[HSE06 ΔSCF on r²SCAN geometries] amorphous In-Ga-Zn oxide (In:Ga:Zn = 10:1:1), O atom (neighbours In at 2.11 Å (which has 5 O), In at 2.15 Å (5 O), In at 2.18 Å (6 O), In at 2.35 Å (6 O)), defect-free, quenched sample 4 (remark: not checked against measurements; a learned potential made the glass): core-level O 1s binding-energy shift (relative to its element's mean in the defect-free film) = -0.38 eV
[RPBE//rev-vdW-DF2] SiIN(C(CH3)(NCH(CH3)2))(CH(CH3)2)/CoSi2(111) (Si-terminated) (remark: the same calculation in rev-vdW-DF2 missed its lab check): formation energy (against CH4(g), NH3(g), SiH4(g), HI(g) and H2(g)) = 7.48 eV
[transition-state theory on r²SCAN+rVV10] amorphous Si2N2O with surface coverages of 1.7 nm⁻² for NH2, 3.4 nm⁻² for OH and 3.4 nm⁻² for NH, Ge2H6 adsorbed, supercell area of 1.18 nm² (remark: not checked against measurements; one patch of a glass that a learned potential made; the slab has a lower form): Arrhenius activation energy of molecular desorption (250 °C) = 0.36 eV, log10 of the prefactor of molecular desorption in s⁻¹ (250 °C) = 15.9, log10 of the rate constant of molecular desorption in s⁻¹ (150 °C) = 11.6, log10 of the rate constant of molecular desorption in s⁻¹ (250 °C) = 12.4, log10 of the rate constant of molecular desorption in s⁻¹ (350 °C) = 13.0
[r²SCAN+rVV10//rev-vdW-DF2] elementary step MoO2Br2* + Al* → MoO2Br* + AlBr* on Mo(110) (remark: the same calculation in rev-vdW-DF2 missed its lab check; close to its periodic image, so may depend on the cell's size): activation barrier from the separately adsorbed reactants = 1.04 eV
[LC-ωPBE-D3(BJ)/SMD//B3LYP-D4] the aqueous cleavage of the Ge-O bond of GeF3-OSiH3 (a cluster model of SiGe's oxide) by HF, 3 further explicit waters, etchant at 1 mol/L, a second alternative to the lowest path found, associative path (remark: this method missed its lab check; rough, as a constrained structure stands in for a saddle): Gibbs energy barrier at 25 °C (largest rise from the reactants or any minimum reached first) = 41.5 kJ/mol
[DFT (r2SCAN)] beta-gallium sesquioxide (C2/m, No. 12), carbon on the oxygen site (C_O), 3-fold Ga-coordinated O site, mean distance 1.87 Å, total magnetic moment 0 μB for q = +2 and 1 μB for q = +1, metastable configuration for q = +2 (remark: one charge is never the lowest (negative U); a lower electronic state was found; the host also self-traps holes; such barriers missed their lab check, and real ones can be far lower): classical capture barrier from the configuration-coordinate curves (hole capture at charge +1) = 0.11 eV, Marcus capture barrier (hole capture at charge +1) = 0.12 eV
[DFT (r2SCAN)] pentatitanium trisilicide (Ti5Si3) (P6_3/mcm, No. 193): lattice constant a = 7.4441 Å, lattice constant c = 5.1117 Å [measured: a = 7.431 Å (Mn5Si3 type)]
[r²SCAN+rVV10 with PBEsol's Born charges and ε∞] perovskite LaLuO3, (001) film at -1% biaxial strain, space group P21/m, pseudocubic axes a ≤ b, single domain at 0 K and fixed strain (remark: not checked against measurements): lowest principal static permittivity = 24.5, middle principal static permittivity = 29.4, highest principal static permittivity = 30.9
[PBE0-D3(BJ)/SMD//B3LYP-D4] Al–O bond cleavage in Al(OH)2(H2O)-OAl(OH)2(H2O) (Al2O3 cluster model) by HO2⁻ in aqueous solution with the anion's O–O bond left intact, 3 additional explicit water molecules, 1 M etchant, pathway in which the metal first binds the incoming group (remark: this method missed its lab check; the metal has fewer neighbors than in many solids, so may react far more easily than its film; the metal may hold too few waters; ωB97M-V's barriers on metals are below measured ones; forms with a further bridge, which can be much lower, were left out): Gibbs energy barrier at 25 °C (largest rise from the reactants or any minimum reached first) = 54.5 kJ/mol, log10 of the Eyring rate per bond in s⁻¹ (25 °C, 1 mol/L of etchant) = 3.3
[PBE0-D3(BJ)//ωB97X-D3(BJ)] the gas-phase dissociative ionization e⁻ + WO2Me2 → W(O)Me2⁺ + O + 2 e⁻ (remark: not checked against measurements): thermochemical threshold energy at 0 K = 14.84 eV
[rev-vdW-DF2] PF adsorbed on Rh(111): shortest bond from adsorbate P to surface Rh = 2.20 Å, F-P bond length within the adsorbate = 1.59 Å
[DFT (r2SCAN)] amorphous ternary oxide containing indium and gallium in a mole ratio of 1 to 1, H atom (of a hydroxyl; nearest O at 0.969 and 2.47 Å; its O has Ga at 1.92 Å (which has 5 O), In at 2.21 Å (6 O), In at 2.52 Å (6 O)) at interstitial H (charge +1; as a hydroxyl; nearest metals Ga at 2.4 Å, In at 2.6 Å, Ga at 2.9 Å, In at 3.0 Å and In at 3.2 Å) (remark: such values missed their lab check, which had only other elements; a learned potential made the glass): quadrupole coupling C_Q of ²H = 0.290 MHz, field-gradient asymmetry η = 0.05
[vdW-DF2] 2,3-dimethyl-1,3-butadiene adsorbed on bare Cu(111), adsorbed without dissociation, 1.14/nm² (remark: the same calculation in r2SCAN+rVV10 missed its lab check): adsorption energy (negative if bound) = -0.39 eV
[CCSD(T)//ωB97X-D3(BJ)] gas-phase dissociative ionization e⁻ + AlHEt → AlH + C2H5⁺ + 2 e⁻ (remark: not checked against measurements): thermochemical threshold energy at 0 K = 9.77 eV
[RPBE] S substituting for Mo at the coincidence interface of tetragonal MoSi2(110) with Ti(0001), interfacial solute density of one atom per 0.71 nm², 4:9 surface cells in coincidence at 0.1°, titanium layer strained by 2.8% and 2.5% (remark: not checked against measurements; an idealized interface, with no sites tried inside the Ti): segregation energy from a substitutional site in bulk MoSi2 (negative if bound) (most stable site) = -3.98 eV
[hybrid DFT (HSE06)] aluminium nitride (AlN), oxygen-vacancy pair (O_N–v_Al), charge -1, spin 1/2, about C1 symmetry, nucleus: N with 3 Al at 1.86 to 1.88 Å, with the most spin: principal ¹⁴N hyperfine value (smallest in size) = -7.19 MHz, principal ¹⁴N hyperfine value (middle in size) = -7.28 MHz, principal ¹⁴N hyperfine value (largest in size) = 103 MHz, core-polarization part of the isotropic ¹⁴N hyperfine coupling = -36.3 MHz
[ωB97M-V//ωB97X-D3(BJ) (ωB97X-V for some structures)] reactant complex of the gas-phase oxidative addition MoCp(CO)(NO) + SiH2Cl2 → Mo(SiH2Cl)CpCl(CO)(NO), singlet spin state (remark: not checked against measurements): enthalpy at 298 K relative to the separated reactants = -176.2 kJ/mol
[HSE06 ΔSCF on r²SCAN+rVV10 geometries] α-cristobalite SiO2(101) with 4.9 single silanols per nm², C atom (in C16H41N4Nb; bonded to N and 3 C) of reacted Nb(NtBu)(NEt2)3 (turned into C16H41N4Nb (with H2 from the slab, on O)), coverage 0.61 per nm² (remark: not checked against measurements; other products may be lower): core-level C 1s binding-energy shift (relative to C bonded to N and 3 C in gaseous Nb(NtBu)(NEt2)3) = 0.80 eV
[LAK on r²SCAN geometries] amorphous InGaZnO4 cooled from the melt at 270 K/ps, In atom (bonded to 4 O and 1 H; to 5 O without the defect; 2.17 Å from the defect) at an O vacancy holding two H (charge 0; as two H on metals; the missing O was bonded to 2 In, 1 Ga and 1 Zn; nearest metals Ga at 1.8 Å, In at 2.2 Å, In at 2.3 Å, Zn at 2.3 Å and In at 3.6 Å) (remark: such values missed their lab check, which had only other elements; a learned potential made the glass): quadrupole coupling C_Q of ¹¹⁵In = -81 MHz
[r²SCAN+rVV10] Hf(NEtMe)4 adsorbed on TiN(111), with a full layer of O in the places of the next N, adsorbed without dissociation, 0.68/nm² (remark: an idealized termination; a bond of the surface opens): deformation energy of the surface = 1.49 eV, deformation energy of the adsorbate = 0.81 eV, interaction energy of the deformed adsorbate and surface = -4.36 eV, nonlocal dispersion term of the adsorption energy = -0.90 eV
[RPBE on rescaled r²SCAN geometries] metallic silver (Ag) (Fm-3m, No. 225), substitutional In-Zn pair (both on Ag sites), 108-site supercell, pair separation 3.01 Å, lattice-site separation 2.90 Å, 4 common host neighbors (remark: the same calculation in r2SCAN missed its lab check on indium's pairs in Cu and Ag): binding energy (positive if they attract) = -0.024 eV
[B2GP-PLYP-D3(BJ)//ωB97X-D3(BJ)] the gas-phase dissociation BMe2(OAc) → BMe(OAc) + CH3 (remark: not checked against measurements): bond dissociation energy at 0 K = 3.42 eV
[ωB97M-V/C-PCM//B3LYP-D4 with no outer waters] substitution step from [TiF3(OH)(H2O)2] + HF to [TiF4(H2O)2] + H2O in water (remark: not checked against measurements, and ωB97M-V/SMD's mean absolute error on binding constants is 8.1 log units): log10 of the equilibrium constant at 25 °C = 6.5
[transition-state theory on HSE06-D3(BJ)//r²SCAN+rVV10] stepped (000-1) surface of 4H-SiC (bilayer step height), all other surface sites capped by H, reaction SiH4(g) → SiH3* + H* (dissociative adsorption; SiH3 goes to the C atom and H to the Si atom) at an atom of a step's edge and a top atom bonded to it (bare Si and bare C), surface supercell of 2.62 nm² (remark: r2SCAN+rVV10 missed its lab check on barriers): log10 of the rate of crossing the barrier in s⁻¹ (from the gas at 1 Torr, per free site, 1100 °C) = 3.6, log10 of the rate of crossing the barrier in s⁻¹ (from the gas at 1 Torr, per free site, 1350 °C) = 3.5, log10 of the rate of crossing the barrier in s⁻¹ (from the gas at 1 Torr, per free site, 1600 °C) = 3.5, log10 of the rate constant of crossing the barrier in s⁻¹ (from the adsorbed state, 1100 °C) = 10.8, log10 of the rate constant of crossing the barrier in s⁻¹ (from the adsorbed state, 1350 °C) = 10.9
[PBEsol on HSE06 geometries] rutile titanium(IV) oxide, missing titanium atom (v_Ti), charge -1, spin 1/2, about C1 symmetry, nucleus: O with 1 O at 1.30 Å and 1 Ti at 2.24 Å, part of the defect and with the most spin (remark: this charge is never the stable one; the state is in doubt): isotropic ¹⁷O hyperfine coupling a = -22.0 MHz, axial ¹⁷O hyperfine coupling b (A∥ = a + 2b) = -83.5 MHz, quadrupole coupling eQVzz/h of ¹⁷O = 14.2 MHz, net spin on the atom (in its Voronoi cell) = 0.502 electrons
[DFT (r2SCAN)] Mo at the (10-12)[1-210] symmetric tilt grain boundary in hcp Ru, substituting for Ru, 1.46 solute atoms per nm²: shortest Mo-Ru distance = 2.59 Å, Bader charge of the Mo solute = 0.84 e, expansion normal to the boundary, relative to the clean one = 0.01 Å
[harmonic transition-state theory on optB88-vdW//rev-vdW-DF2] reaction HCl* + O* → OH* + Cl* on Si-terminated NiSi2(111) (remark: the same calculation in rev-vdW-DF2 missed its lab check on barriers; the path may rise further; only an estimate, as no saddle converged): log10 of the forward rate constant in s⁻¹ (200 °C, per site at unit coverages) = 11.8, log10 of the forward rate constant in s⁻¹ (300 °C, per site at unit coverages) = 11.9, log10 of the forward rate constant in s⁻¹ (400 °C, per site at unit coverages) = 11.9, log10 of the backward rate constant in s⁻¹ (300 °C, per site at unit coverages) = -4.6
[optB88-vdW//rev-vdW-DF2] HCHO* → HCO* + H* on Ru/Si-terminated RuSi(110) with the CsCl structure (remark: not checked against measurements): reaction energy (each species adsorbed separately) = 0.25 eV
[HSE06 on r²SCAN+rVV10 geometries] antipolar o-Hf0.5Zr0.5O2 (Pbca) doped with 6.25 cat.% Ga and with F on 3.12% of the anion sites, zero pressure, one Hf15Zr15Ga2O62F2 SQS (remark: not checked against measurements): highest filled level relative to the polar Pca21 phase's (aligned at the anions) = 0.04 eV, lowest empty level relative to the polar Pca21 phase's (aligned at the anions) = -0.22 eV
[transition-state theory on r²SCAN+rVV10] W (110), bare, reaction HfCl4 → HfCl3* + Cl* at a full inhibitor layer of butylphosphonic acid (bound by BuPO3H2 → PC4H10O3* + ½ H2; 5.4 per nm²), at a gas pressure of 10 Pa, in a 1.48 nm² simulation cell (remark: not checked against measurements; from a constrained structure, not a true saddle; includes a rearrangement of the surface; the inhibitors move aside, over an unknown barrier; the product can fall back, so it assumes a further step that takes 1 s; the top may be a constrained point on the way into the layer; with estimated vibrations): log10 of the net rate per site in s⁻¹, ignoring competing reactions (150 °C) = -15.3, log10 of the net rate per site in s⁻¹, ignoring competing reactions (250 °C) = -12.5, log10 of the net rate per site in s⁻¹, ignoring competing reactions (350 °C) = -11.8
[scalar-relativistic LDA] beryllium–neon neutral-atom pair in isolation, most stable electronic state found, E = 0 for the dissociated atoms (remark: not checked against measurements): interaction energy (1.2 Å apart) = 3.299 eV, interaction energy (1.3 Å apart) = 2.246 eV, interaction energy (1.4 Å apart) = 1.628 eV, interaction energy (1.5 Å apart) = 1.240 eV, interaction energy (1.6 Å apart) = 0.972 eV, interaction energy (1.8 Å apart) = 0.606 eV
[r²SCAN+rVV10] OSG (SiCOH) with one methyl group per Si atom (modeled as Si22C22O33H66), reaction Si-O + HF → Si-F + H-O of one molecule with one Si-O bond, after reaction at a typical Si–O bond with length 1.63 Å and Si–O–Si angle 148°, attacked Si initially having 3 O and 1 C neighbors, leaving O having 2 Si (remark: the glass is a bond-switching model): Bader charge of the attacked Si = 3.16 e, Bader charge of the leaving O = -1.44 e, Bader charge of the molecule's F = -0.86 e, Bader charge of the transferred H = 0.62 e